DFT results

| Formula | Space group | System | Theory | Minimum optical phonon frequency ω_min at the Γ point (imaginary modes negative) [cm-1] |
|---|---|---|---|---|
| cubic GeZn₂ | Fm3̄m, cubic | - | GGA-PBEsol | 127.9 |
| trigonal CN₂NbW₂ | P3m1, trigonal | - | SevenNet-0 (machine-learned potential) | 54.16 |
| hexagonal O₂Si | P6₃22, hexagonal | (0001)-plane biaxial strain: +1.2% | GGA-PBE | -49.40 |
| trigonal BGa₂P₃ | P3m1, trigonal | - | GGA-PBEsol | 74.64 |
| cubic ordered Si₀.₆₂₅Ge₀.₃₇₅ | P4̄3m, cubic | under uniaxial strain of -2.25% in the [110] direction | GGA-PBE | 96.70 |
| Se₂Zr | - | freestanding sheet, uniaxial Δa/a0 = +1.2%, with a the shortest lattice vector | GGA-PBEsol | 102.7 |
| trigonal ordered CdS₀.₇₅Se₀.₂₅ | P3m1, trigonal | - | GGA-PBEsol | 31.71 |
| rhombohedral N₃NbTa₂ | R32, rhombohedral | (101̄0)-plane biaxial strain: -0.8% | DFT-LDA | 224.8 |
| tetragonal Bi₂SnSr | I4/mmm, tetragonal | - | GGA-PBE | -28.12 |
| hexagonal AlCScV | P6̄m2, hexagonal | - | PET-OMat-S (machine-learned potential) | 82.79 |
| orthorhombic Cu₅IrTi₃W | Amm2, orthorhombic | - | PET-MAD-S 1.6 (machine-learned potential) | -90.99 |
| rhombohedral BGaP₂ | R3m, rhombohedral | - | rSCAN | 133.2 |
| cubic CuLi₂Sn | F4̄3m, cubic | - | GGA-PBEsol | 143.0 |
| tetragonal AgAl₂CuS₄ | I4̄, tetragonal | - | PBE+D3 | 68.24 |
| tetragonal AsKLi₂O₄ | I4̄2m, tetragonal | - | SevenNet-l3i5 (machine-learned potential) | 146.9 |
| cubic CuGaIn₄S₈ | F4̄3m, cubic | - | DFT-LDA | 41.44 |